Calculated properties

Ca$_{2}$PdCu in P2$_{1}$/m, (100) surface, outermost layer 2 Ca, subsurface PdCu
functional: r²SCAN
outer atoms move out from slab middle (Ca): -0.02 Å

SrGe$_{2}$P$_{2}$ in P4$_{2}$mc, nitrogen-on-phosphorus substitution, in the growth that favours it most
functional: r²SCAN with HSE06 band edges
formation energy with Fermi level at valence band top (charge 0): 1.80 eV

Ta4CoP in P4/mcc, (110) surface, ending in Ta over Ta and, on the other side, ending in Ta over CoP
functional: r²SCAN
mean surface energy: 3.04 J/m²
mean tensile surface stress averaged over directions: 1.9 N/m

ordered GaAs$_{0.75}$P$_{0.25}$ in P$\bar{4}$3m, neutral arsenic vacancy, As-rich
functional: r²SCAN
unrelaxed formation energy: 4.28 eV

FeS$_{6}$F$_{2}$ in P$\bar{1}$, (011) surface, outermost layer S, subsurface S and F
functional: r²SCAN+rVV10
moment within spheres of topmost atoms (Fe): 3.22 μB

WRu$_{7}$ in P$\bar{6}$m2, (10$\bar{1}$1) surface, outermost layer WRu, subsurface 2 Ru and, on the other side, outermost layer 2 Ru, subsurface 2 Ru and 2 Ru
functional: r²SCAN
mean surface energy: 3.34 J/m²
mean tensile surface stress averaged over directions: 2.9 N/m

TlTaOBr$_{4}$ in C2
functional: r²SCAN+rVV10
formation energy: -1.5 eV/atom

orthorhombic EuNbO$_{3}$, (101) surface, outermost layer Eu$_{2}$O$_{2}$, subsurface O and, on the other side, outermost layer O, subsurface Nb$_{2}$O$_{2}$
functional: r²SCAN
mean surface energy: 1.29 J/m²
mean tensile surface stress averaged over directions: 0.9 N/m

Cs$_{3}$As$_{5}$O$_{9}$ in P31m, (11$\bar{2}$0) surface, outermost layer As, subsurface O, from the bulk band edges
functional: r²SCAN
ionization energy: 5.9 eV

zincblende aluminum arsenide in F$\bar{4}$3m, hydrogen in an interstitial position
functional: HSE
metastable transition level above valence band (+1/0): 1.60 eV
metastable transition level below conduction band (+1/0): 0.49 eV
metastable transition level above valence band (0/-1): 0.47 eV
metastable transition level below conduction band (0/-1): 1.62 eV

PtSnS in Pca2$_{1}$, (100) surface, outermost layer SnS, subsurface Pt, from the bulk band edges
functional: r²SCAN
ionization energy: 5.3 eV

Ag$_{3}$TaS$_{4}$ in P$\bar{4}$3m, nitrogen-on-sulfur substitution, in the growth that favours it most
functional: r²SCAN+rVV10 with HSE06 band edges
remark: further charges may be stable
formation energy with Fermi level in mid gap: 2.84 eV